{"formula": "CoAl7", "sg": "P2/m", "xc": "DFT-r2SCAN", "lattice parameter a [Å]": 4.678, "length of lattice vector b [Å]": 2.812, "c [Å]": 9.049}
{"formula": "triclinic Pb3SnS2Se2", "sg": "P-1", "case": "thallium dopant on a lead site (next to 4 S and 2 Se), 1 of 12 replaced", "xc": "DFT-r2SCAN", "lattice parameter a [Å]": 4.271, "length of lattice vector b [Å]": 7.458, "c [Å]": 7.351, "doped-site bond distance d_avg, averaged over the 6 nearest neighbours [Å]": 3.146, "ΔV_atom/V_atom [%]": 0.300}
{"formula": "rhombohedral Pt3Ni5", "sg": "R3m", "case": "silver dopant on a nickel site (site 3 of 5), doped with 5% silver", "xc": "DFT-PBEsol", "lattice parameter a [Å]": 2.650, "c [Å]": 49.99, "doped-site bond distance d_avg, averaged over the 12 nearest neighbours [Å]": 2.600, "ΔV_atom/V_atom [%]": 1.302}
{"formula": "zircon-type scandium orthoarsenate", "sg": "I4_1/amd", "observed": "a = 6.71, c = 6.113 Å (zircon)", "xc": "DFT-r2SCAN", "lattice parameter a [Å]": 6.744, "c [Å]": 6.144}
{"formula": "hexagonal BaZnGa", "sg": "P-6m2", "case": "silicon dopant on a gallium site, 1 of 8 replaced", "xc": "DFT-r2SCAN", "lattice parameter a [Å]": 4.379, "c [Å]": 5.141, "doped-site bond distance d_avg, averaged over the 3 nearest neighbours [Å]": 2.455, "ΔV_atom/V_atom [%]": -0.764}
{"formula": "Ru2Al3", "sg": "I4/mmm", "xc": "DFT-r2SCAN", "lattice parameter a [Å]": 3.076, "c [Å]": 14.29}
{"formula": "tetragonal Mg2CuGaS4", "sg": "I-42m", "case": "arsenic dopant on a sulfur site, 1 of 16 replaced", "xc": "DFT-r2SCAN", "lattice parameter a [Å]": 5.503, "c [Å]": 11.02, "doped-site bond distance d_avg, averaged over the 4 nearest neighbours [Å]": 2.461, "ΔV_atom/V_atom [%]": 1.220}
{"formula": "Ca3Lu4O9", "sg": "R3", "case": "S substituting for O (site 3 of 3), 11.1% S", "xc": "DFT-HSE06", "lattice parameter a [Å]": 5.885, "c [Å]": 25.12, "doped-site bond distance d_avg, averaged over the 3 nearest neighbours [Å]": 2.642, "ΔV_atom/V_atom [%]": 6.502}
{"formula": "rhombohedral Sc8As3SeS4", "sg": "R-3m", "case": "tellurium dopant on a sulfur site (site 1 of 2), 1 of 8 replaced", "xc": "DFT-r2SCAN", "lattice parameter a [Å]": 7.625, "c [Å]": 18.64, "doped-site bond distance d_avg, averaged over the 6 nearest neighbours [Å]": 2.825, "ΔV_atom/V_atom [%]": 2.513}
{"formula": "tetragonal La2AuIn8", "sg": "P4/mmm", "case": "barium dopant on a lanthanum site, 1 of 8 replaced", "xc": "DFT-PBEsol", "lattice parameter a [Å]": 4.783, "c [Å]": 12.27, "doped-site bond distance d_avg, averaged over the 13 nearest neighbours [Å]": 3.408, "ΔV_atom/V_atom [%]": 0.978}
{"formula": "rhombohedral Pd2Se3", "sg": "R-3c", "case": "sulfur dopant on a selenium site, 1 of 24 replaced", "xc": "DFT-r2SCAN", "lattice parameter a [Å]": 6.464, "c [Å]": 16.84, "doped-site bond distance d_avg, averaged over the 4 nearest neighbours [Å]": 2.480, "ΔV_atom/V_atom [%]": -0.569}
{"formula": "B2 MnPd", "case": "iron dopant on a manganese site, 1 of 16 replaced", "xc": "DFT-r2SCAN", "lattice parameter a [Å]": 3.103, "doped-site bond distance d_avg, averaged over the 8 nearest neighbours [Å]": 2.658, "ΔV_atom/V_atom [%]": -0.451}
{"formula": "orthorhombic La2NiS", "sg": "Cmcm", "xc": "DFT-r2SCAN", "lattice parameter a [Å]": 4.020, "length of lattice vector b [Å]": 23.61, "c [Å]": 4.187}
{"formula": "cubic TaPdCu4", "sg": "F-43m", "case": "tungsten dopant on a tantalum site, 1 of 4 replaced", "xc": "DFT-r2SCAN", "lattice parameter a [Å]": 6.732, "doped-site bond distance d_avg, averaged over the 16 nearest neighbours [Å]": 2.813, "ΔV_atom/V_atom [%]": -0.612}
{"formula": "monoclinic Ge6S3Se2Te", "sg": "Cm", "xc": "DFT-PBEsol", "lattice parameter a [Å]": 12.89, "length of lattice vector b [Å]": 3.880, "c [Å]": 11.25}
{"formula": "monoclinic yttrium pentaphosphide (YP5)", "sg": "P2_1/m", "xc": "DFT-r2SCAN", "lattice parameter a [Å]": 4.970, "length of lattice vector b [Å]": 9.418, "c [Å]": 5.367, "density [g/cm^3]": 3.298, "mean NN distance [Å]": 2.298, "angle between the a and c axes of the conventional cell [°]": 102.2}
{"formula": "Y8Ni", "sg": "P-62m", "case": "Er substituting for Y (14-fold site), 6.25% Er", "xc": "DFT-PBEsol", "lattice parameter a [Å]": 8.997, "c [Å]": 3.609, "doped-site bond distance d_avg, averaged over the 2 nearest neighbours [Å]": 2.799, "ΔV_atom/V_atom [%]": -0.046}
{"formula": "rhombohedral ordered CoGe0.375Si0.625", "sg": "R3", "case": "nickel dopant on a cobalt site (site 3 of 4), 1 of 16 replaced", "xc": "DFT-r2SCAN", "lattice parameter a [Å]": 6.313, "c [Å]": 15.42, "doped-site bond distance d_avg, averaged over the 13 nearest neighbours [Å]": 2.556, "ΔV_atom/V_atom [%]": 0.223}
{"formula": "tetragonal ordered Hf0.5Zr0.5O2", "sg": "P-4m2", "case": "with +1.2% equibiaxial strain applied parallel to (001)", "xc": "DFT-PBEsol", "lattice parameter a [Å]": 3.612, "c [Å]": 5.130}
{"formula": "triclinic Fe2NiP", "sg": "P1", "xc": "DFT-r2SCAN", "lattice parameter a [Å]": 4.402, "length of lattice vector b [Å]": 6.725, "c [Å]": 6.725}
{"formula": "ZrS2", "sg": "C2/m", "case": "Se substituting for S (site 2 of 3), 4.17% Se", "xc": "DFT-HSE06", "lattice parameter a [Å]": 18.80, "length of lattice vector b [Å]": 3.708, "c [Å]": 6.018, "doped-site bond distance d_avg, averaged over the 3 nearest neighbours [Å]": 2.673, "ΔV_atom/V_atom [%]": 0.347}
{"formula": "hexagonal ZrRh3Ge2", "sg": "P6_3/mmc", "case": "silicon dopant on a germanium site, 1 of 12 replaced", "xc": "DFT-r2SCAN", "lattice parameter a [Å]": 4.243, "c [Å]": 11.72, "doped-site bond distance d_avg, averaged over the 7 nearest neighbours [Å]": 2.530, "ΔV_atom/V_atom [%]": -0.371}
{"formula": "rhombohedral Hf2Ta2V3C7", "sg": "R3m", "case": "nitrogen dopant on a carbon site (site 5 of 7), doped with 4.76% nitrogen", "xc": "DFT-r2SCAN", "lattice parameter a [Å]": 3.112, "c [Å]": 52.85, "doped-site bond distance d_avg, averaged over the 6 nearest neighbours [Å]": 2.267, "ΔV_atom/V_atom [%]": 0.019}
{"formula": "monoclinic bismuth triselenide (Bi2Se3)", "sg": "P2_1/m", "observed": "Bi2Se3 (R-3m): density 7.66 g/cm³", "xc": "DFT-HSE06", "lattice parameter a [Å]": 7.545, "length of lattice vector b [Å]": 4.146, "c [Å]": 10.38, "density [g/cm^3]": 6.697, "mean NN distance [Å]": 2.820, "angle between the a and c axes of the conventional cell [°]": 89.29}